Calculated properties

| Crystal | Symmetry | Case | Method | Result |
|---|---|---|---|---|
| MnB2 | P6/mmm | vanadium-for-Mn substitution, substitution level 1/8 | revTPSS | density of electronic states g(E) within roughly 0.4 eV on either side of the Fermi level 0.303 states/eV per atom; degree of spin polarisation around EF -23.69 %; total magnetic moment per cell 1.431 μ_B; max. atomic spin moment ms 2.336 μ_B |
| MoTaN2 | P3m1 | Mo(Ta)^{0} center (site 2 of 2), cell size N_atoms = 32 | vdW-DF-C09 | density of electronic states g(E) within roughly 0.4 eV on either side of the Fermi level 0.319 states/eV per atom |
| Ta6C2N | P312 | O(C) center (site 1 of 2), substitution level 1/6 | PBEsol | density of electronic states g(E) within roughly 0.4 eV on either side of the Fermi level 0.327 states/eV per atom |
| TaSi4C5 | R3m | B(C) center (site 5 of 5), 5% B-doped | PBEsol | density of electronic states g(E) within roughly 0.4 eV on either side of the Fermi level 0.225 states/eV per atom |
| WRbKCl6 | F-43m | Bi(W) center, substitution level 1/4 | PBEsol | density of electronic states g(E) within roughly 0.4 eV on either side of the Fermi level 0.648 states/eV per atom |
| GaAl2As3 | C2/m | - | r2SCAN | density of electronic states g(E) within roughly 0.4 eV on either side of the Fermi level 0.395 states/eV per atom |
| WZrK2O6 | P4/mmm | Al(Zr) center, substitution level 1/4 | PBEsol | density of electronic states g(E) within roughly 0.4 eV on either side of the Fermi level 0.125 states/eV per atom |
| rutile VO2 | P42/mnm | - | PBE | density of electronic states g(E) within roughly 0.4 eV on either side of the Fermi level 0.499 states/eV per atom; degree of spin polarisation around EF 86.34 %; max. atomic spin moment ms 1.026 μ_B |
| WTiGe2Si2 | F222 | vanadium-for-Ti substitution, 16.7% V-doped | r2SCAN | density of electronic states g(E) within roughly 0.4 eV on either side of the Fermi level 0.371 states/eV per atom |
| ReMo3Se8 | Pmm2 | Ti(Mo) center (site 1 of 3), substitution level 1/6 | vdW-DF-cx | density of electronic states g(E) within roughly 0.4 eV on either side of the Fermi level 0.449 states/eV per atom |
| NbMoSe4 | P-6m2 | Cl substituting for Se (next to 3 Nb), 1 in 16 | PBE | density of electronic states g(E) within roughly 0.4 eV on either side of the Fermi level 0.293 states/eV per atom |
| Sn2NiCu3Ag2 | Amm2 | Bi(Sn) center (site 1 of 2), 25% Bi-doped | LDA | density of electronic states g(E) within roughly 0.4 eV on either side of the Fermi level 0.375 states/eV per atom |
| La3SeS2 | Immm | - | PW91 | density of electronic states g(E) within roughly 0.4 eV on either side of the Fermi level 0.584 states/eV per atom |
| B2NAs | Pm | Si(B) center (site 6 of 6), 16.7% Si-doped | LDA | density of electronic states g(E) within roughly 0.4 eV on either side of the Fermi level 0.166 states/eV per atom |
| ordered Ba0.25Sr0.75 | Fm-3m | V(Ba)^{0} center, cell size N_atoms = 32 | r2SCAN+SOC | density of electronic states g(E) within roughly 0.4 eV on either side of the Fermi level 1.406 states/eV per atom |
| TiTaNbC3 | P3m1 | neutral Ti vacancy, 24-atom cell | optB86b-vdW | density of electronic states g(E) within roughly 0.4 eV on either side of the Fermi level 0.276 states/eV per atom |
| ordered HfS0.5SeTe0.5 | P3m1 | V(Se)^{0} center (site 1 of 2), cell size N_atoms = 24 | PBE+D3(BJ) | density of electronic states g(E) within roughly 0.4 eV on either side of the Fermi level 0.341 states/eV per atom |
| TiTaAl4 | Amm2 | - | AM05 | density of electronic states g(E) within roughly 0.4 eV on either side of the Fermi level 0.434 states/eV per atom |
| CuSrP | P63/mmc | Ge(P) center, substitution level 1/8 | PBEsol | density of electronic states g(E) within roughly 0.4 eV on either side of the Fermi level 0.184 states/eV per atom |
| Ga4AlAs2Sb3 | R3m | - | PBEsol | density of electronic states g(E) within roughly 0.4 eV on either side of the Fermi level 0.042 states/eV per atom |
| Fe3Co10Ni | P3m1 | - | PBEsol | density of electronic states g(E) within roughly 0.4 eV on either side of the Fermi level 1.204 states/eV per atom; degree of spin polarisation around EF -31.36 %; max. atomic spin moment ms 2.130 μ_B |
| CoS2 | Pa-3 | Cl substituting for S, 1 in 16 | rSCAN | density of electronic states g(E) within roughly 0.4 eV on either side of the Fermi level 0.323 states/eV per atom; degree of spin polarisation around EF 82.90 %; total magnetic moment per cell 6.982 μ_B; max. atomic spin moment ms 1.012 μ_B |
| NaLiHg | P-6m2 | - | PBE | density of electronic states g(E) within roughly 0.4 eV on either side of the Fermi level 0.494 states/eV per atom |
| C15 Co2Zr | Fd-3m | - | LDA | density of electronic states g(E) within roughly 0.4 eV on either side of the Fermi level 1.267 states/eV per atom |